Simulation summary

compound; method; shortest distance across [Å]; interface dipole [eV]
CaP(10-10) covered by LaPt2(110); r²SCAN+rVV10; 2.50; 0.53
cubic HfO2(111) covered by W2C(101); r²SCAN+rVV10; 2.04; 0.32
WO3(001) covered by PrPt2(100); r²SCAN+rVV10; 2.36; -3.34
cubic HfO2(111) covered by Zn(0001); r²SCAN+rVV10; 2.07; 0.57
ZnSb(010) covered by Ta2Se(001); r²SCAN+rVV10; 3.40; -0.34
GaSb(111)A covered by Ti2O3(0001); r²SCAN+rVV10; 2.54; -0.36
Te(10-10) covered by Fe4N(110); r²SCAN+rVV10; 2.65; -0.78
InAs(111)A covered by Sb2Te(0001); r²SCAN+rVV10; 3.00; -0.02